DFT results

Q: What does r2SCAN give for Nd4Al2O9 in P21/c?
A: The electrons per atom (filled shells, Nd 5d) is 1.2, the band centre from the valence band top (filled shells, Nd 5d) is -1.95 eV, the electrons per atom (filled shells, Al 3p) is 0.7, the band centre from the valence band top (filled shells, Al 3p) is -2.64 eV, the electrons per atom (filled shells, O 2p) is 5.0 and the band centre from the valence band top (filled shells, O 2p) is -1.51 eV.

Q: What does r2SCAN give for Mg6AuIn2 in P-62m?
A: The absorption of a small sphere in water (400 to 700 nm) is 8.6 μm²/μm³ and the absorption of a small sphere in water (700 to 1350 nm) is 2.5 μm²/μm³.

Task: estimate the r2SCAN result for CeCuF5 in C2/c, no. 15.
Answer: magnetisation 0.15 T and spin polarisation at Fermi level 51 %

Q: What does r²SCAN+rVV10 give for Mg2Al2Se3S2 in P-3m1?
A: The mean electron mass is 0.41 m_e.

Q: What does r2SCAN give for Ca2Li3O6Ru in C2/m, no. 12?
A: The hole mass (along b) is 5.5 m_e, the hole mass (at 2° from the normal to the ab plane) is 6.5 m_e and the hole mass (at 2° from a) is 9.8 m_e.

Q: What does r2SCAN give for Ti2RuAl3 in P63/mmc?
A: The colour CIELAB (L*) is 79, the colour CIELAB (a*) is 1, the colour CIELAB (b*) is 3 and the colour CIELAB (C*) is 3.

Task: estimate the r2SCAN result for Cu2O2ScSe2Y in P4mm, no. 99 (remark: elastically unstable).
Answer: elastic constant (C11) 194 GPa, elastic constant (C12) 54.7 GPa, elastic constant (C13) 58.4 GPa, elastic constant (C33) 127 GPa, elastic constant (C44) -6.9 GPa and elastic constant (C66) 53.6 GPa

Task: estimate the r2SCAN result for Au4LaPd in F-43m, no. 216.
Answer: reflectance (450 nm) 53 %, reflectance (550 nm) 53 %, reflectance (633 nm) 57 % and reflectance (650 nm) 58 %